PBEsol on HSE06 geometries gives the Ag interstitial in GaN (charge +2, spin 1/2, about Cs symmetry, nucleus: N with 3 Ga at 1.90 to 2.01 Å and 1 Ag at 2.07 Å, with the most spin) an isotropic part of the nitrogen-14 hyperfine tensor of 16.2 MHz, a nitrogen-14 anisotropic hyperfine parameter (A∥ − a)/2 of 20.0 MHz, a quadrupolar coupling constant CQ for nitrogen-14 of 2.65 MHz and a spin density integrated over the atom's Voronoi cell of 0.418 electrons. HSE gives W at the Al position in AlN (charge +1, spin 1, about C3v symmetry, nucleus: N with 4 Al at 1.91 to 1.99 Å and 1 W at 2.72 Å, 2.72 Å from the atom with the most spin) an isotropic part of the nitrogen-14 hyperfine tensor of -0.42 MHz, a nitrogen-14 anisotropic hyperfine parameter (A∥ − a)/2 of -0.10 MHz, a quadrupolar coupling constant CQ for nitrogen-14 of 0.99 MHz, a ηQ of 0.00, a spin density integrated over the atom's Voronoi cell of 0.009 electrons and a local p-channel spin population (PAW-sphere projection) of -0.003 electrons.